{"compound": "pair of neutral Mg and Ni atoms in vacuum", "system": "energetically lowest electronic state obtained", "method": "scalar-relativistic r2SCAN", "energy gap between the two lowest electronic configurations found at 0.25 Å [eV]": 0.82, "energy gap between the two lowest electronic configurations found at 0.5 Å [eV]": 0.90, "energy gap between the two lowest electronic configurations found at 0.6 Å [eV]": 0.41, "energy gap between the two lowest electronic configurations found at 0.7 Å [eV]": 0.09, "energy gap between the two lowest electronic configurations found at 0.8 Å [eV]": 0.25, "energy gap between the two lowest electronic configurations found at 0.9 Å [eV]": 0.07}
{"compound": "O at the Rh/TiN coincidence phase boundary with (111) planes facing each other and Ti-terminated TiN", "system": "1 solute per 1.00 nm², 16:13 surface unit cell match, twist angle 13.9°, TiN strain -0.4% and -0.4%", "method": "RPBE", "remark": "not checked against measurements; an idealized interface, with no sites tried inside the TiN", "E_seg at the most stable segregation site, relative to an interstitial site in bulk Rh (negative if bound) [eV]": -2.61}